MACE-MPA-0 (machine-learned potential) gives SnTiSe4 (Imma) a lowest Γ-point phonon frequency excluding acoustic modes (imaginary reported as negative) of 30.22 cm-1.
r2SCAN meta-GGA gives Ba substituting for La in LaVGe3 (P63/mmc) (1 in 6) an energy of substitution of 1.20 eV.
SevenNet-0 (machine-learned potential) gives a neutral aluminum monovacancy (VAl) (4-fold site) in Al2NP (R3m) ((0001) biaxial strain ε = -1.5% (indexed on the ordered crystal's axes), 28 atoms per cell, elemental reference states) an E_f of 1.42 eV.
rev-vdW-DF2 predicts that a sheet of ZrTaS2Se2 (Pm) (2 layers) (remark: doubtful) has a work function φ of 5.37 eV.
MACE-MPA-0 (machine-learned potential) predicts that the Al3Cu2 (10-10) surface (P-3m1) (7.2 Å thick) has a surface energy σ of 1.31 J/m^2.
DFT (PBE) gives Ni3W4 (Fmm2) a density of states within about 0.4 eV of the Fermi energy of 0.834 states/eV per atom.
DFT (PBEsol) gives AlGaLi2O4 (C2/m) a lattice constant a of 9.668 Å, a cell length b of 2.853 Å, a c lattice constant of 4.956 Å, a density ρ of 4.304 g cm⁻³, a mean nearest-neighbor separation of 1.973 Å and a β (conventional cell) of 99.74 degrees.
PET-OMat-S (machine-learned potential) predicts that CuCoSi2 (Pmn2_1) (remark: doubtful: it relaxed to a cell whose proportions differ from the given one's by over 8%) has a K0 of 140 GPa.
SevenNet-0 (machine-learned potential) gives the rock salt lead(II) selenide (110) surface (Fm-3m) (8.8 Å thick) a surface energy σ of 0.23 J/m^2.
DFT (PBEsol) predicts that OsCo5 (R32) has a mean atomic volume of 10.8 Å^3/atom.
DFT (PBEsol) predicts that a neutral Al vacancy (site 6 of 6) in GaAl6As5Sb2 (Cm) (42-atom cell) (remark: doubtful) has a total magnetic moment per cell of 0.408 μB and a maximum site-projected spin moment of 0.055 μB.
PBE+D3(BJ) gives the neutral germanium self-interstitial (Ge(i)) in Si4GeC3 (P-43m) (32-site supercell) a density of states within about 0.4 eV of the Fermi energy of 0.102 states/eV per atom.
DFT (PBEsol) predicts that the CuNaSe (100) surface (P4/nmm) (8.1 Å thick) has a surface energy σ of 0.43 J/m^2.
rev-vdW-DF2 predicts that S substituting for Br in InBr (Cmcm) (25% S) has an average distance from the dopant site to its 5 nearest neighbors of 2.933 Å and a volume change per atom of -6.741 %.
r2SCAN+D3(BJ) gives a neutral nitrogen-on-phosphorus antisite (NP) (next to 1 Al and 3 In) in AlIn2NP2 (P3m1) (24-atom host supercell, chemical potentials taken from the elemental phases) (remark: doubtful: it includes the strain energy of another functional's geometry) an E_f of -0.10 eV.
DFT (PBEsol) predicts that a nitrogen-for-oxygen substitution (NO) (3-fold site) in Pt2GeCO2 (Pc) (substituted fraction x = 1/8) (remark: doubtful) has an average distance from the impurity site to its closest neighbour of 1.873 Å.
DFT (PBEsol) predicts that the (001) surface of Ag2Cd (Immm) (4.5 Å film) (remark: doubtful: it includes the strain energy of another functional's geometry) has a surface energy σ of 1.12 J/m^2.
MACE-MPA-0+D3(BJ) (machine-learned potential) gives HfCd2GeO6 (R3) a K0 of 171 GPa.
DFT (PBEsol) gives the L12 PtCo3 (111) surface (8.3 Å thick) a mean nearest-neighbor separation of 2.456 Å, a separation of the film's two opposite outermost atomic planes of 6.298 Å and a smallest interatomic separation of 2.426 Å.
MACE-MPA-0 (machine-learned potential) gives ordered GaAs0.2Sb0.8 (I-4) an elastic modulus C44 of 36.69 GPa.
r2SCAN meta-GGA gives the ThSbTe (100) surface (P4/nmm) (6.6 Å thick) a work function φ of 3.65 eV.
DFT (PBE) predicts that Ga2In3P4As (R3m) has a ΔEf of -0.26 eV/atom.
PBE+D3(BJ) gives the (100) surface of AuSn2Sb2 (Aea2) (13.1 Å film) a work function φ of 4.18 eV.
DFT (PBEsol) gives Se substituting for As in InAlAsSb (R3m) (25% Se) a density of states within about 0.4 eV of the Fermi energy of 0.421 states/eV per atom.
DFT-LDA gives cubic potassium copper trifluoride a density of states within about 0.4 eV of the Fermi energy of 0.311 states/eV per atom.
DFT (PBEsol) gives Fe3Mn3Si2 (P-6m2) a density of states within about 0.4 eV of the Fermi energy of 1.096 states/eV per atom, a spin polarization near EF of -2.55 % and a maximum site-projected spin moment of 1.444 μB.
DFT-LDA predicts that a sheet of SrCdBr4 has an IP of 7.55 eV.
WC gives a neutral tin-on-zinc antisite (SnZn) (site 2 of 2) in SnZn2GeO6 (R3) (40-atom host supercell, chemical potentials taken from the elemental phases) (remark: doubtful: it includes the strain energy of another functional's geometry) an E_f of 2.63 eV.
MACE-MPA-0 (machine-learned potential) gives Sn3Ge3Se2STe3 (Cm) a polycrystalline shear wave velocity of 1.566 km s⁻¹ and a θD from the mean sound velocity of 171.0 K.
PW91 predicts that the titanium monosilicide (010) surface (Cmmm) (6.3 Å thick) (remark: doubtful: it includes the strain energy of another functional's geometry) has a surface energy σ of 1.08 J/m^2.
PET-OMat-S (machine-learned potential) predicts that a neutral O vacancy in h-MgO (P63/mmc) (32-atom cell, Mg-rich) has an E_f of 1.22 eV.
PBE+D3(BJ) predicts that the neutral selenium self-interstitial (Se(i)) in GaIn3TeSe3 (P3m1) (32-atom host supercell, chemical potentials taken from the elemental phases) has an E_f of 1.40 eV.